DFT results

Q: What does DFT (PBEsol) give for the trigonal MgRh3In2 (10-10) surface in P-3m1 (film 11.6 angstroms in thickness)?
A: The DOS within ~0.2 eV of EF is 0.429 states/eV per atom.

Q: What does hybrid DFT (HSE06) give for a two-dimensional (2D) nanosheet of WMo4S4Se6?
A: The computed widest gap in the density of states around EF is 2.058 eV and the computed HOMO-LUMO energy gap ΔEHL is 2.058 eV.

Task: estimate the WC result for tetragonal Fe2Co3Cu3 in P-4m2.
Answer: DOS within ~0.4 eV of EF 0.752 states/eV per atom, spin polarization P close to the Fermi level -54.40 % and largest atomic spin magnetic moment 2.677 Bohr magnetons

Task: estimate the DFT (r2SCAN) result for orthorhombic ZrCoSi in Pnma.
Answer: heat of formation -0.83 eV atom⁻¹